compound, symmetry, functional, result
LiSbS2, R-3, r²SCAN, number of electrons in occupied 5s states per Sb atom 1.8; occupied Sb 5s band centre relative to the VBM -8.29 eV; number of electrons in occupied 5p states per Sb atom 2.5; number of electrons in occupied 3p states per S atom 4.8; occupied S 3p band centre relative to the VBM -2.30 eV
intermetallic AgZn5, "Amm2, orthorhombic", r²SCAN, number of electrons in occupied 4d states per Ag atom 9.9; normalized first moment of the occupied Ag 4d projected density of states about EF -5.63 eV; number of electrons in occupied 3d states per Zn atom 10; normalized first moment of the occupied Zn 3d projected density of states about EF -7.98 eV
intermetallic Hf5Ru6Al, "Immm, orthorhombic", r²SCAN, number of electrons in occupied 5d states per Hf atom 2.8; normalized first moment of the occupied Hf 5d projected density of states about EF -2.77 eV; number of electrons in occupied 4d states per Ru atom 7.4; normalized first moment of the occupied Ru 4d projected density of states about EF -2.44 eV; number of electrons in occupied 3p states per Al atom 2.1; normalized first moment of the occupied Al 3p projected density of states about EF -3.30 eV
intermetallic La2MgAu3Zn4, "P-4m2, tetragonal", r²SCAN, number of electrons in occupied 5d states per La atom 2.5; normalized first moment of the occupied La 5d projected density of states about EF -2.28 eV; number of electrons in occupied 4f states per La atom 0.2; normalized first moment of the occupied La 4f projected density of states about EF -1.78 eV; number of electrons in occupied 5d states per Au atom 9.7; normalized first moment of the occupied Au 5d projected density of states about EF -5.00 eV
C24H34N2O12, "P-1, triclinic", r2SCAN+rVV10, number of electrons in occupied 2p states per C atom 2.6; occupied C 2p band centre relative to the VBM -5.18 eV; number of electrons in occupied 1s states per H atom 0.6; occupied H 1s band centre relative to the VBM -6.47 eV; number of electrons in occupied 2p states per O atom 4.7; occupied O 2p band centre relative to the VBM -4.37 eV
intermetallic CoRh6Pd, "C2/m, monoclinic", r²SCAN, number of electrons in occupied 3d states per Co atom 7.5; normalized first moment of the occupied Co 3d projected density of states about EF -3.03 eV; number of electrons in occupied 4d states per Rh atom 8.2; normalized first moment of the occupied Rh 4d projected density of states about EF -2.97 eV; number of electrons in occupied 4d states per Pd atom 9.2; normalized first moment of the occupied Pd 4d projected density of states about EF -3.40 eV
Ni3In, Pm-3m, r²SCAN, number of electrons in occupied 3d states per Ni atom 8.9; normalized first moment of the occupied Ni 3d projected density of states about EF -1.76 eV; number of electrons in occupied 5s states per In atom 1.3; normalized first moment of the occupied In 5s projected density of states about EF -6.68 eV; number of electrons in occupied 5p states per In atom 2.5; normalized first moment of the occupied In 5p projected density of states about EF -4.06 eV
intermetallic Co6Pt12Cu, "R-3, rhombohedral", r²SCAN, number of electrons in occupied 3d states per Co atom 7.6; normalized first moment of the occupied Co 3d projected density of states about EF -2.77 eV; number of electrons in occupied 5d states per Pt atom 9.0; normalized first moment of the occupied Pt 5d projected density of states about EF -3.62 eV; number of electrons in occupied 3d states per Cu atom 9.7; normalized first moment of the occupied Cu 3d projected density of states about EF -2.52 eV
Ag2FeScO4 (silver iron scandium oxide), "P-3m1, trigonal", r2SCAN+U, number of electrons in occupied 2p states per O atom 5.1; occupied O 2p band centre relative to the VBM -3.23 eV
intermetallic Ti4Ta2In, "C2/m, monoclinic", r²SCAN, number of electrons in occupied 5p states per In atom 2.7; normalized first moment of the occupied In 5p projected density of states about EF -2.77 eV
CrGeWO6, P42nm, r2SCAN+U, number of electrons in occupied 3d states per Cr atom 4.0; occupied Cr 3d band centre relative to the VBM -2.44 eV; number of electrons in occupied 4s states per Ge atom 0.6; occupied Ge 4s band centre relative to the VBM -8.61 eV; number of electrons in occupied 4p states per Ge atom 0.9; occupied Ge 4p band centre relative to the VBM -6.01 eV
La3RhC4 (lanthanum rhodium carbide), "C2/m, monoclinic", r²SCAN, number of electrons in occupied 2p states per C atom 3.0; normalized first moment of the occupied C 2p projected density of states about EF -4.90 eV
BaCaCuTe3, Cmcm, r2SCAN+rVV10, number of electrons in occupied 5p states per Te atom 5.1; normalized first moment of the occupied Te 5p projected density of states about EF -1.86 eV
Sr2ScZrO6, C2/m, r²SCAN, number of electrons in occupied 3d states per Sc atom 1.2; normalized first moment of the occupied Sc 3d projected density of states about EF -2.16 eV; number of electrons in occupied 4d states per Zr atom 1.8; normalized first moment of the occupied Zr 4d projected density of states about EF -2.61 eV; number of electrons in occupied 2p states per O atom 5.0; normalized first moment of the occupied O 2p projected density of states about EF -1.54 eV
MnHfV2O6 (manganese hafnium vanadium oxide), "P1, triclinic", r2SCAN+U, number of electrons in occupied 2p states per O atom 5.0; occupied O 2p band centre relative to the VBM -4.43 eV
intermetallic EuIr2Ga8, "Pbam, orthorhombic", r²SCAN, number of electrons in occupied 5d states per Eu atom 1.9; normalized first moment of the occupied Eu 5d projected density of states about EF -3.79 eV; number of electrons in occupied 4f states per Eu atom 6.9; normalized first moment of the occupied Eu 4f projected density of states about EF -0.53 eV; number of electrons in occupied 5d states per Ir atom 8.0; normalized first moment of the occupied Ir 5d projected density of states about EF -3.72 eV
FeNi6As (iron nickel arsenide), "P4/mmm, tetragonal", r²SCAN, number of electrons in occupied 3d states per Fe atom 6.5; normalized first moment of the occupied Fe 3d projected density of states about EF -3.94 eV; number of electrons in occupied 3d states per Ni atom 8.8; normalized first moment of the occupied Ni 3d projected density of states about EF -2.36 eV; number of electrons in occupied 4s states per As atom 1.7; normalized first moment of the occupied As 4s projected density of states about EF -12.64 eV
NiV2Te6 (nickel vanadium telluride), "C2/m, monoclinic", r2SCAN+rVV10, number of electrons in occupied 3d states per Ni atom 8.9; normalized first moment of the occupied Ni 3d projected density of states about EF -1.71 eV; number of electrons in occupied 3d states per V atom 4.0; normalized first moment of the occupied V 3d projected density of states about EF -1.75 eV; number of electrons in occupied 5s states per Te atom 1.9; normalized first moment of the occupied Te 5s projected density of states about EF -11.43 eV
TaVRu2Sb2 (tantalum vanadium ruthenium antimonide), "Pm, monoclinic", r²SCAN, number of electrons in occupied 5d states per Ta atom 3.9; occupied Ta 5d band centre relative to the VBM -2.28 eV; number of electrons in occupied 3d states per V atom 3.8; occupied V 3d band centre relative to the VBM -1.45 eV; number of electrons in occupied 4d states per Ru atom 7.5; occupied Ru 4d band centre relative to the VBM -2.53 eV
intermetallic AgIn, "C2/m, monoclinic", r²SCAN, number of electrons in occupied 4d states per Ag atom 9.8; normalized first moment of the occupied Ag 4d projected density of states about EF -5.17 eV; number of electrons in occupied 5s states per In atom 1.3; normalized first moment of the occupied In 5s projected density of states about EF -5.50 eV; number of electrons in occupied 5p states per In atom 2.2; normalized first moment of the occupied In 5p projected density of states about EF -3.47 eV
C2H8AgN2O4Re, "P-1, triclinic", r2SCAN+rVV10, number of electrons in occupied 2p states per O atom 4.7; occupied O 2p band centre relative to the VBM -3.61 eV; number of electrons in occupied 2p states per N atom 4.0; occupied N 2p band centre relative to the VBM -5.70 eV; number of electrons in occupied 1s states per H atom 0.6; occupied H 1s band centre relative to the VBM -6.07 eV
AgBi2F8 (silver bismuth fluoride), "C2/m, monoclinic", r²SCAN, number of electrons in occupied 4d states per Ag atom 9.3; occupied Ag 4d band centre relative to the VBM -2.10 eV; number of electrons in occupied 6s states per Bi atom 1.9; occupied Bi 6s band centre relative to the VBM -7.17 eV; number of electrons in occupied 6p states per Bi atom 1.0; occupied Bi 6p band centre relative to the VBM -3.95 eV
PbMgPuO6 (lead magnesium plutonium oxide), "P-31c, trigonal", r²SCAN, number of electrons in occupied 5f states per Pu atom 4.8; normalized first moment of the occupied Pu 5f projected density of states about EF -2.71 eV; number of electrons in occupied 2p states per O atom 4.7; normalized first moment of the occupied O 2p projected density of states about EF -3.30 eV
Y3C2Sb, P63/mmc, r²SCAN, number of electrons in occupied 4d states per Y atom 1.9; number of electrons in occupied 2p states per C atom 3.3; normalized first moment of the occupied C 2p projected density of states about EF -0.87 eV; number of electrons in occupied 5s states per Sb atom 1.7; normalized first moment of the occupied Sb 5s projected density of states about EF -9.10 eV; number of electrons in occupied 5p states per Sb atom 3.5